Simulation summary

Formula	Symmetry	System	Theory	Remark	Defect formation energy [eV]
Ga3Al2P4As	Imm2	neutral Ga vacancy (next to 2 As and 2 P), 30-atom cell, from the pure elements	PBE	-	3.84
KO3Cl phase II	-	neutral vacant chlorine site, 45 atoms per supercell, pure elements as reference	vdW-DF	doubtful: it includes the strain energy of another functional's geometry	0.56
ordered NbAs0.25P0.75	Pmm2, No. 25	neutral vacant niobium site (site 1 of 4), 32 atoms per supercell, pure elements as reference	PBEsol	-	4.92
Mo1 S4 Ti1	P-6m2, No. 187	neutral sulfur-on-titanium antisite defect, 24 atoms per supercell, pure elements as reference	rev-vdW-DF2	-	4.70
ordered Ge0.5Si0.5O2	Cmmm, No. 65	neutral vacant germanium site, 24-atom supercell at +2% (001) epitaxial strain ({001} in tetragonal indexing), pure-element chemical potentials	PBEsol	-	10.76
Hf1 O6 Sr2 Ti1	I4/m, No. 87	neutral hafnium-on-titanium antisite defect, 40 atoms per supercell, pure elements as reference	MACE-MPA-0 (machine-learned potential)	-	-1.16
ordered Sn0.25Si0.25Ge0.5	R3m, No. 160	neutral vacant tin site, 28 atoms per supercell, pure elements as reference	PBE	doubtful: it includes the strain energy of another functional's geometry	1.10
ordered Sn0.2Si0.8C	Cm, No. 8	neutral vacant carbon site (site 1 of 5), 30 atoms per supercell, pure elements as reference	r²SCAN	doubtful: it includes the strain energy of another functional's geometry	5.11
Sb4Se3Te3	Pm	neutral Se-on-Sb antisite (next to 4 Se and 2 Te), 40-atom cell, from the pure elements	vdW-DF-cx	doubtful: it includes the strain energy of another functional's geometry	1.09
Al2PAs	R3m	neutral Al vacancy (next to 1 As and 3 P), 28-atom cell, from the pure elements	PET-OMat-S+D3(BJ) (machine-learned potential)	-	4.97
Mn2 Na14 O9	P-3, No. 147	neutral vacant sodium site (site 3 of 3), 25 atoms per supercell, pure elements as reference	PBEsol	-	0.54
Li2AgSn	Fm-3m	neutral Li-on-Sn antisite, 32-atom cell, from the pure elements	PBEsol+D3(BJ)	doubtful: it includes the strain energy of another functional's geometry	0.79
La3 O6 Y1	P3m1, No. 156	neutral vacant oxygen site (site 2 of 6), 30 atoms per supercell, pure elements as reference	LDA	doubtful: it includes the strain energy of another functional's geometry	6.59
Ta5NbN6	P-6	neutral Ta vacancy (site 3 of 4), 36-atom cell, from the pure elements	PBEsol	-	4.22
orthorhombic CdP2	-	neutral vacant cadmium site, 24-atom supercell, Cd-rich conditions	PBE	doubtful	2.55
Al3 As2 P1	P3m1, No. 156	neutral vacant arsenic site (site 2 of 2), 54 atoms per supercell, pure elements as reference	r²SCAN	doubtful: it includes the strain energy of another functional's geometry	4.57
ordered Ga0.5Al1.5O3	R3, No. 146	neutral vacant aluminum site (site 1 of 3), 40 atoms per supercell, pure elements as reference	PBE	-	11.69
Ag3 Au1 Mg4	Im-3m, No. 229	neutral magnesium-on-gold antisite defect, 64 atoms per supercell, pure elements as reference	MACE-MPA-0 (machine-learned potential)	-	1.21
Mo1 Nb1 S8 W2	P3m1, No. 156	neutral vacant sulfur site (site 8 of 8), 36 atoms per supercell, pure elements as reference	LDA	doubtful: it includes the strain energy of another functional's geometry	3.70
As1 Ga1 In1 Sb1	Pmm2, No. 25	neutral antimony-on-arsenic antisite defect, 32 atoms per supercell, pure elements as reference	PBEsol	-	0.24
Bi2 Cl1 Lu1 O4	P4/mmm, No. 123	neutral bismuth-on-lutetium antisite defect, 32 atoms per supercell, pure elements as reference	r²SCAN	doubtful: it includes the strain energy of another functional's geometry	7.14
PtNiSi	I-4m2	neutral Ni-on-Si antisite, 24-atom cell, from the pure elements	PBE	-	2.33
Nb1 P1 S1	Immm, No. 71	neutral vacant phosphorus site, 30 atoms per supercell, pure elements as reference	PBE	doubtful: it includes the strain energy of another functional's geometry	1.19
ordered W0.5Mo0.5O3	P4mm, No. 99	neutral vacant oxygen site (next to 1 Mo), 32 atoms per supercell, pure elements as reference	PBE	-	2.85